{"compound": "GeSiO4", "space_group": "Cmmm", "method": "GW (G0W0 from PBEsol)", "calculated band gap [eV]": 5.57}
{"compound": "LaBiAl₂O₆", "space_group": "I4̄2m, No. 121", "method": "WC", "calculated band gap [eV]": 2.52}
{"compound": "anhydrous calcium sulfate (CaSO₄)", "space_group": "Pmn2₁, No. 31", "method": "DFT-PBEsol", "calculated band gap [eV]": 5.59}
{"compound": "MnFeCo2Ni4", "space_group": "Pmm2", "system": "+4.5% shear strain between [010] and [001]", "method": "optB86b-vdW", "calculated band gap [eV]": 0.00}